First-principles data

formula, space group, method, V/N [Å³ per atom]
La2CrIr3P4, P-4m2, r2SCAN, 17.2